DFT results

At the r²SCAN+rVV10 level, the band of the C-C stretch of CH3 bonded to C (mixed with the rock of CH3 bonded to C; the higher in wavenumber of 2 such; one mode per cell) at the reacting site before the step O-Hf(NEtMe)(OH)2* + H2O → O-Hf(OH)3* + HNEtMe (earlier: Hf(NEtMe)4 binds at O-H and loses NEtMe as HNEtMe, then H2O replaces the grafted group's NEtMe with OH, releasing HNEtMe (twice)) on α-cristobalite SiO2(101) surface with 4.9 single silanol groups per nm² (1.6 nm² per periodic cell) (remark: such values missed their lab check in r2SCAN+rVV10) shows a vibrational frequency in the harmonic approximation of 1072 cm⁻¹.